U4ON3 (space group Pm-3m) by r2SCAN meta-GGA → first-stage gravimetric Fe uptake capacity 23.5 %